Calculations on trigonal AgPtB [P3̄m1] with BEEF-vdW (remark: doubtful: the cells may differ in a second way, such as a distortion that only some of them made, so their differences needn't come from the stated change) yield a N(E) within ~0.4 eV of EF of 0.392 states/eV per atom.